Calculated properties

Compound; Symmetry; System; Functional; Remark; Result
NaCa3Mn4Sn4; P4mm; -; r²SCAN; -; "ρ 4.64 g/cm^3; ΔE vs. competing phases 17 meV/atom; cohesive energy 3.21 eV atom⁻¹; total density of states (TDOS) at EF 0.37 per eV per atom"
(H3O)NO3; Pna21, #33; -; the Bethe-Salpeter equation for an X-ray absorption spectrum (on r²SCAN's bands); -; BSE absorption cross-section at the first N K-edge peak 7.32 Mb
half-Heusler MgAuSn; -; (110) face; r²SCAN; -; surface energy per unit area 0.90 J m⁻²
PdAgAu2; P4/mmm, #123; spin-orbit: if heavy; the Boltzmann equation for a metal (r²SCAN, scaled by Ziman's formula, with PBEsol's spin-orbit correction); -; ρph(77 K) from Ziman's formula (r2SCAN, with any SOC correction) 0.56 uOhm cm
Zr4TaN7; C2/m, #12; -; r²SCAN; -; ε_elec from r2SCAN 12.02
Mg2Zn5Al2O14H14Br4Cl2F4; P-1, #2; -; r²SCAN+rVV10; -; mean atomic volume 12.4 Å3/atom
MgAlAsSe; R3m, #160; -; r²SCAN+rVV10; -; "ρ 3.51 g/cm^3; ΔE vs. competing phases 67 meV/atom; cohesive energy 3.80 eV atom⁻¹"
Sc4TaN5; C2/m, #12; double counting: following, bands: r2scan, kelvin: 600, wavelength: 633; r²SCAN+DMFT at 600 K with no U on the anions, paramagnetic; -; lowest plasmon energy (DMFT, best-conducting or mean polarization) 2.20 eV
Au3SbS3; R3c, #161; -; r²SCAN+rVV10; -; ΔHf -0.15 eV atom⁻¹
CuSiP; R3m; (01-15) surface; r²SCAN; may be polar; surface energy per unit area 0.67 J m⁻²
Sc2NiAs2; P63/mmc, #194; -; r²SCAN; -; total magnetic moment per atom 0.00 Bohr magnetons per atom
Bi4Ta6Nb12O13; P4/mmm, #123; -; GGA-PBEsol; -; bulk elastic modulus 162 GPa